near-interface N vacancy in SiO2/Si3N4, 6.2 Å deep in the a-Si3N4 layer measured from interface 2, bonded to 3 Si | DFT-HSE06 (remark: one site in one model) | net spin magnetic moment in charge state +2: 1 μ_B | minimum silicon–silicon separation across the vacancy in the +2 charge state: 3.32 angstrom | Hirshfeld spin on the main spin-bearing atom, Si, q = +2: 0.61 μ_B